Simulation summary

YGa2 (C2/m) by r2SCAN → mean separation ⟨d⟩ between gallium and its 3 closest neighbors 2.532 Å